At the ωB97X-D3(BJ) level, gaseous NbBr3⁺ (doublet, cation of: niobium tribromide) shows a niobium–bromine distance (centre to ligand) of 2.330 Å and an angle between two Nb–Br bonds of 118 °.
At the DFT-r2SCAN level, Mn segregated at the Σ3 (112)[1-10] symmetric tilt grain boundary in fcc Ir (on an Ir site at a distance of 0.5 Å from the grain boundary plane, 1 solute atom per 0.72 nm² of boundary) (remark: this method missed its lab check) shows a solute segregation energy, referenced to a substitutional site in bulk Ir (negative values favour segregation) of 0.11 eV.